Computed values

| crystal | method | remark | relative energy of substitutional W, referenced to the most stable W state there [eV] | E(W_Rh + V_Rh pair) − E(most stable W state there) [eV] |
|---|---|---|---|---|
| grain boundary diffusion of W along the Σ7 (321)[$\bar{1}$11] symmetric tilt boundary in fcc Rh | DFT (PBEsol) | the same calculation in r2SCAN missed its lab check | 0.00 | 1.10 |